Computed values

crystal	symmetry	system	functional	remark	result
Pb3Zr2O7	I4/mmm	-	PBEsol	-	volume 14.9 Å³/atom
hafnium zirconium sulfide HfZrS4	-	ultrathin sheet, +2% in-plane biaxial strain	HSE06	-	calculated band gap 2.17 eV
tetragonal LiZnPO4 (lithium zinc orthophosphate)	I-4, #82	-	PBEsol	-	lattice constant a 4.726 Å; lattice constant c 7.420 Å; density 3.353 g/cm³; mean distance to the nearest neighbour 1.673 Å; shortest distance from Li to its first shell of neighbours 1.987 Å; longest distance from Li to its first shell of neighbours 1.987 Å
monoclinic Ge2MgN4Sn	Cm, #8	+2.4% isotropic strain within the (001) plane	PBEsol	-	mean in-plane stress, positive in tension 4.731 GPa
trigonal indium gallium aluminum nitride In2GaAlN4	P3m1, #156	-	PBEsol	-	mean electron mass 0.09 m_e
Ba3SnTi2O9	P4/mmm	at 4 GPa	AM05	doubtful	hole mass (harmonic mean over directions) 1.141 m_e
Mg3Zn2Cd3Se8	Pm	-	r2SCAN	-	mean electron mass 0.15 m_e
L10 GaTi	P4/mmm, #123	+1.2% isotropic strain within the (001) plane	PBE	-	calculated band gap 0.00 eV
In3GaBr3	Pm-3m	-	PBE	-	bulk modulus 23 GPa
monoclinic CaCdO6Si2	C2/c, #15	-	r²SCAN+rVV10	-	hole mass (harmonic mean over directions) 2.207 m_e
HfTi2IrSi4	Pm	+2.4% biaxial strain in the (001) plane	PBEsol	-	calculated band gap 0.00 eV
rocksalt hafnium(III) nitride	Fm-3m, #225	-	PBEsol+SOC	-	density of states within about 0.2 eV of the Fermi level 0.297 states/eV per atom; mean Fermi velocity 10.87 10⁵ m/s